Formula & Case & Functional & Remark & Result \\
\hline
I in place of one Si atom 2.7 Å below the Si-terminated IrSi(011) surface & axes b < a < c & rev-vdW-DF2 & a whole plane shifted sideways, so it may depend on the slab's size & height h of I above the top atoms of the bare surface -2.46 Å; I displacement from the ideal lattice site 0.26 Å; minimum I–Ir interatomic distance 2.60 Å; minimum I–Si interatomic distance 3.02 Å; partial charge on I from Bader analysis 0.47 e; maximum host-atom displacement Δr$_{max}$ 0.53 Å \\
single I_Si defect 3.1 Å beneath the Si-terminated (111) surface of C54-TiSi$_2$ & axes a < b < c & rev-vdW-DF2 & the clean surface is partly reconstructed & height h of I above the top atoms of the bare surface -3.06 Å; I displacement from the ideal lattice site 0.08 Å; minimum I–Ti interatomic distance 2.62 Å; minimum I–Si interatomic distance 2.76 Å; partial charge on I from Bader analysis -0.64 e; maximum host-atom displacement Δr$_{max}$ 0.48 Å \\